Calculated properties

hybrid DFT (HSE06) predicts that Zn3S2Te (space group Imm2) has a volume of 23 Å³ per atom.
hybrid DFT (HSE06) gives a film with its surfaces parallel to the (001) planes of SrIr4Ga2Ge4 (thickness ≈ 9 Å, indices referred to the ordered cell) (remark: doubtful: this k-mesh is coarse for a metal) a work function of 5.0 eV.
HSE12s gives IrBiP (space group P21/c) a computed band gap of 0.4 eV.
DFT (PBEsol) predicts that a neutral H interstitial in YSc3In2N6 (space group P-3m1) (36-atom cell) has a computed widest gap near the Fermi level of 0.870 eV and a computed gap between filled and empty levels of 0.000 eV.
hybrid DFT (HSE06) predicts that Sc6Cu5Zn (010) (space group Cmmm) (13.7 Å thick film) has a density of states within about 0.2 eV of the Fermi level of 0.632 states/eV per atom.
DFT (PBEsol) gives Sc3RuAg2 (space group P4/mmm) a volume of 18 Å³ per atom.
MACE-MPA-0+D3(BJ) (machine-learned potential) gives Mo2S2SeTe (space group C2/m) a shear modulus (Hill average) of 31.11 GPa, a Young's modulus (Hill average) of 78.43 GPa and a Poisson's ratio (Hill average) of 0.260.
WC gives magnesium on the zinc site (next to 2 Pd and 10 Zn) in PdZn8 (space group I4/mmm) (sublattice concentration 1/24) (remark: doubtful: it includes the strain energy of another functional's geometry) a substitution energy of 0.0 eV.
hybrid DFT (HSE06) gives a film with its surfaces parallel to the (11-20) planes of SrPdSb (thickness: approx. 9 Å, indexing: ordered cell, substitution: P for outermost Sb) a density of states within about 0.2 eV of the Fermi level of 0.607 states/eV per atom.
optB86b-vdW gives the (001) surface of MnAu2Sn6 (space group Immm) (14.3 Å film) a work function of 4.5 eV.
r2SCAN+rVV10 gives MoGeO2 (space group R-3m) a density of states within about 0.2 eV of the Fermi level of 0.321 states/eV per atom and a mean Fermi velocity of 6.642 10⁵ m/s.
hybrid DFT (HSE06) predicts that the (110) surface of Mg3Y2Sc (space group P4/mmm) (7.8 Å film) has a work function of 3.7 eV.
DFT (r2SCAN) predicts that CrB-type VB (100) (7.5 Å thick film) has a surface energy of 4.7 J/m².
hybrid DFT (HSE06) gives La4Sc (101) (space group I4/mmm) (10.7 Å thick film) a work function of 2.9 eV.
DFT (r2SCAN) predicts that Ti3Si4C7 (space group R3m) has a lattice constant a of 3.165 Å and a lattice constant c of 55.63 Å.
rev-vdW-DF2 gives an isolated sheet of BiSb3SeTe5 (space group Cm) (2L) (remark: doubtful) an ionization energy of 4.9 eV.
DFT (PBEsol) gives a neutral Zr vacancy (site 1 of 2) in HfZr3O8 (space group C222) (36-atom cell, from the pure elements) a formation energy of 17.9 eV.
SOGGA gives ZrNi2Ge3 (space group I4/mmm) a density of states within about 0.4 eV of the Fermi level of 0.416 states/eV per atom.
DFT (r2SCAN) gives the neutral barium vacancy in Ba2HfFeO6 (space group Fm-3m) (30 atoms/cell) a mean outward shift of the defect site's first shell of neighbours of 0.035 Å and a largest shift of a host atom of 0.116 Å.
hybrid DFT (HSE06) predicts that a neutral Nb vacancy (site 1 of 3) in NbVC (space group P3m1) (36-atom cell) has a density of states within about 0.4 eV of the Fermi level of 0.393 states/eV per atom.
r2SCAN+SOC predicts that the neutral hafnium vacancy in Be17Hf2 (space group R-3m) (38-atom supercell, Be-rich conditions) has a formation energy of 2.6 eV.
MACE-MPA-0 (machine-learned potential) gives Sr3Cu2O5 (space group Immm) a volume of 14 Å³ per atom.
hybrid DFT (HSE06) predicts that Ta substituting for Sc in Sc2TiRh5B2 (space group P4/mbm) (1 in 8) has a substitution energy of 2.0 eV.
v2-sregTM predicts that a neutral Mg vacancy in MgPd2Zn (space group I4/mmm) (32-atom cell) has a density of states within about 0.4 eV of the Fermi level of 0.251 states/eV per atom.
DFT (r2SCAN) gives Ta2NbC3 (001) (space group Cmcm) (8.9 Å thick film) a density of states within about 0.2 eV of the Fermi level of 0.309 states/eV per atom.
SCAN predicts that silicon on the carbon site (next to 3 Ta and 3 Zr) in Zr2TaC2N (space group P3m1) (sublattice concentration 1/8) has a density of states within about 0.4 eV of the Fermi level of 0.233 states/eV per atom.
DFT (r2SCAN) gives CsCaMnCl6 (space group C2) (remark: doubtful) a hole mass (harmonic mean over directions) of 9.062 m_e.
PET-MAD-S 1.6 (machine-learned potential) predicts that Pd8Bi3P (space group Cm) (remark: doubtful: it relaxed to a cell whose proportions differ from the given one's by over 8%) has a formation energy of -0.3 eV per atom.
vdW-DF2 gives Fe2ZnAl (100) (space group I-4m2) (3.6 Å thick film) a work function of 3.6 eV.
PBEsol+U+SOC gives TmHg (space group Pm-3m) a computed band gap of 0.0 eV.
DFT (r2SCAN) predicts that TaSn2 (0001) (space group P6422) (9.8 Å thick film) has a mean distance to the nearest neighbour of 2.827 Å, a distance between the film's outermost nuclei of 7.878 Å and a shortest distance between two atoms of 2.746 Å.
LDA (VWN) gives WAlGe (space group I4mm) a density of states within about 0.4 eV of the Fermi level of 0.470 states/eV per atom.